First-principles data

* orthorhombic C2N2H5Cl [Cmc21, no. 36], nanosheet, 3 monolayers: r2SCAN+D3(BJ) conduction-band effective mass 4.12 m₀
* LaScTa2O8 [P2]: MS1 conduction-band effective mass 2.52 m₀
* NaFeO6I [P312]: r2SCAN+rVV10 (remark: doubtful) conduction-band effective mass 3.84 m₀
* monoclinic BaCoTe2O8 [C2/m, no. 12]: DFT (r2SCAN) conduction-band effective mass 0.52 m₀
* monoclinic ordered In0.25Ga0.75Te0.25Se0.75 [Cm, no. 8]: SCAN+rVV10 conduction-band effective mass 0.14 m₀
* RbInSe2 [C2/m]: AK13 (remark: doubtful) conduction-band effective mass 0.56 m₀
* monoclinic Mo3S2Se3Te [Cm, no. 8]: HISS (remark: doubtful) conduction-band effective mass 0.56 m₀
* monoclinic ordered GaSe0.5S0.5 [P2/m, no. 10], nanosheet, 2 monolayers: HISS (remark: doubtful: the result may have an error that comes from the set-up or the analysis) conduction-band effective mass 0.28 m₀
* monoclinic ordered Si0.5Ge0.5C [Cm, no. 8]: GFN1-xTB (tight binding) conduction-band effective mass 0.57 m₀
* monoclinic yttrium indium iodide (YInI6) [C2, no. 5]: DFT (r2SCAN) (remark: doubtful) conduction-band effective mass 0.79 m₀
* rhombohedral TaSe2H [R3m, no. 160]: HSE12s conduction-band effective mass 0.53 m₀
* Ba2Ca7Se3Te6 [Cm]: DFT (PBEsol) (remark: doubtful) conduction-band effective mass 0.35 m₀
* trigonal Li2TeCl6 [P-31m, no. 162], nanosheet, 2 monolayers: rVV10 conduction-band effective mass 0.96 m₀
* triclinic CuCo2As2O8 [P-1, no. 2]: r2SCAN+rVV10 conduction-band effective mass 2.67 m₀
* monoclinic Hg3Zn3S4Te2 [Cm, no. 8]: DFT (r2SCAN) conduction-band effective mass 0.07 m₀
* rhombohedral Sb2SSe2 [R3m, no. 160], nanosheet, 2 monolayers: HSE06+D3 conduction-band effective mass 0.13 m₀